First-principles data

Within HSE03, MgNiO2 [No. 166] is found to have a largest local magnetic moment (spin contribution) of 1.701 μB.